{"compound": "SnAu₄CuMg₂", "space_group": "R-3m, rhombohedral", "method": "r2SCAN", "ε_2^inter(3 eV)": 8.1, "ε_2^inter(5 eV)": 3.6}
{"compound": "VMnTlCl₆", "space_group": "C2, monoclinic", "method": "HSE06", "theoretical lowest direct bandgap [eV]": 2.31, "theoretical energy gap including spin-orbit interaction [eV]": 2.23}
{"compound": "VCu₂Ra₂F₁₂", "space_group": "P-1, triclinic", "method": "r2SCAN+U", "theoretical lowest direct bandgap [eV]": 0.94, "theoretical energy gap including spin-orbit interaction [eV]": 0.94}
{"compound": "Sn₃HgTl₂Br₈", "space_group": "R3m, rhombohedral", "system": "119Sn Mössbauer spectroscopy", "method": "r2SCAN+rVV10", "δ(Sn) relative to CaSnO₃ or SnO₂ [mm/s]": 4.17, "nuclear quadrupole splitting of Sn [mm/s]": 0.35, "V_zz at the Sn nucleus [×10²¹ V/m²]": -3.86, "Sn-site field-gradient asymmetry parameter": 0.78}
{"compound": "Pa₂SrCs₂S₇", "space_group": "I4/mmm, tetragonal", "method": "r2SCAN+rVV10", "m* of holes parallel to the (001) plane [m_0]": 0.88, "hole mass parallel to the c-axis [m_0]": 22}
{"compound": "Sr3MoO6", "space_group": "R-3", "method": "r2SCAN", "ab-plane effective electron mass [m_0]": 1.9, "electron m* (∥ c) [m_0]": 2.4}
{"compound": "Na2AgPbF6", "space_group": "R3", "method": "r2SCAN", "Drude plasma energy ħΩ_p [eV]": 1.78, "root-mean-square Fermi velocity [×10⁵ m/s]": 2.59, "ρλ [×10⁻¹⁶ Ω m²]": 40.4, "smallest intraband plasma frequency [eV]": 1.70, "highest plasma frequency ω_p in any direction [eV]": 1.93, "ρλ product along the best axis [×10⁻¹⁶ Ω m²]": 34.8}
{"compound": "Sc₃GeC", "space_group": "Pm-3m, cubic", "method": "r2SCAN", "rigidity modulus [GPa]": 91.0, "Young's modulus E [GPa]": 215, "Poisson's ratio (μ)": 0.18, "ρ_calc [g/cm3]": 4.18, "bulk modulus [GPa]": 112, "universal elastic anisotropy index": 0.13}